Simulation summary

With DFT (LDA), we obtain for a neutral Br interstitial in Na2CdSnBr6 [R3] (30-atom cell, from the pure elements) (remark: doubtful: it includes the strain energy of another functional's geometry) an E_form of -0.11 eV.
Calculations on a neutral sulfur vacancy defect (next to 4 Cd) in ordered Cd₀.₈₇₅Hg₀.₁₂₅S₀.₂₅Se₀.₇₅ [P3m1, No. 156] (32-atom supercell, elemental reference states) with r2SCAN+D3(BJ) (remark: doubtful: it includes the strain energy of another functional's geometry) yield an E_form of 3.46 eV.
Calculations on a neutral zinc interstitial in ordered Mg₀.₅Zn₁.₅LaAl₂ [P4̄m2, No. 115] (30-atom supercell, elemental reference states) with DFT (r2SCAN) yield an E_form of 1.48 eV.
Calculations on a neutral carbon interstitial in intermetallic RuPt₁₂Pd₃ [P4/mmm, No. 123] (32-atom supercell, elemental reference states) with DFT (r2SCAN) (remark: doubtful) yield an E_form of 1.80 eV.
Calculations on a neutral gold vacancy defect (8-fold site) in intermetallic Ca₄RhAu₃ [R3̄m, No. 166] (32-atom supercell, elemental reference states) with DFT (r2SCAN) (remark: doubtful) yield an E_form of 1.24 eV.
Calculations on a neutral tungsten vacancy defect (next to 6 C) in TaWCN [P6̄m2, No. 187] (32-atom supercell, elemental reference states) with hybrid DFT (HSE06) (remark: doubtful: it includes the strain energy of another functional's geometry) yield an E_form of 7.25 eV.
With MACE-MPA-0+D3(BJ) (machine-learned potential), we obtain for a neutral oxygen interstitial in ordered Cd₀.₆₂₅Zn₀.₃₇₅S₀.₈₇₅Te₀.₁₂₅ [Cm, No. 8] (32-atom supercell, elemental reference states) an E_form of -0.51 eV.
With hybrid DFT (HSE06), we obtain for a neutral tellurium vacancy defect (next to 2 Cd and 2 Hg) in Cd₂HgSeTe₂ [Cm, No. 8] (36-atom supercell, elemental reference states) (remark: doubtful: it includes the strain energy of another functional's geometry) an E_form of 2.09 eV.
With r2SCAN-L, we obtain for a neutral antimony interstitial in Ge₂BiSb₃Te₈ [Cm, No. 8] (42-atom supercell, elemental reference states) (remark: doubtful: it includes the strain energy of another functional's geometry) an E_form of 2.58 eV.
With DFT (r2SCAN), we obtain for a neutral Ag vacancy (8-fold site) in Pd7Ag6 [R-3m] (52-atom cell, Pd-rich) an E_form of 1.15 eV.
With DFT (r2SCAN), we obtain for a neutral niobium vacancy defect (site 1 of 2) in Ta₂Nb₄C₃N₃ [P3̄m1, No. 164] (48-atom supercell, elemental reference states) (remark: doubtful) an E_form of 2.64 eV.
With MACE-MPA-0 (machine-learned potential), we obtain for a neutral selenium vacancy defect (site 1 of 2) in K₂Cu₃Se₄O₁₂ [P1̄, No. 2] (42-atom supercell, elemental reference states) an E_form of 4.09 eV.